[LDA (VWN)] Mg₂NiAg [Fm-3m], Cu-for-Ag substitution, substituted fraction x = 1/8: mean density of states in a window of roughly ±0.4 eV centred on EF = 0.422 states/eV per atom
[GGA-PBEsol] CoPtNiAl [Cm]: mean density of states in a window of roughly ±0.4 eV centred on EF = 1.066 states/eV per atom, spin polarization P close to the Fermi level = -43.77 %, largest atomic spin magnetic moment = 1.233 μ_B
[SCAN+rVV10] Li8Rh4Al3Ga [P-43m]: mean density of states in a window of roughly ±0.4 eV centred on EF = 0.279 states/eV per atom, mixing energy relative to Li₂RhGa and Li₂RhAl in the F-43m structure = -1.309 meV atom⁻¹
[GGA-PBEsol] SrMg8Zn4 [C2/m], neutral Zn vacancy, 26-atom cell: mean density of states in a window of roughly ±0.4 eV centred on EF = 0.412 states/eV per atom
[HSEsol] Sn₄GeSi₇ [P1] (remark: doubtful: the average over energy may be far from the value at the Fermi level itself, and can even change the other way): mean density of states in a window of roughly ±0.4 eV centred on EF = 0.033 states/eV per atom
[r²SCAN] Mg₃RhZn₈ [R3m], Sn-for-Zn substitution (site 3 of 4), 12.5% Sn-doped (remark: doubtful): mean density of states in a window of roughly ±0.4 eV centred on EF = 0.285 states/eV per atom
[HSE03] Y₆Se₂S₃ [C2/m], Lu-for-Y substitution (next to 6 S), substituted fraction x = 1/18: mean density of states in a window of roughly ±0.4 eV centred on EF = 0.525 states/eV per atom
[r²SCAN] MgScCo₄B₄ [P4/mmm]: mean density of states in a window of roughly ±0.4 eV centred on EF = 0.387 states/eV per atom